{"compound": "Ta15Ru", "space_group": "Pm-3m", "method": "HSE", "near-Fermi-level density of states (DOS, window half-width ≈ 0.4 eV) [states/eV per atom]": 0.971}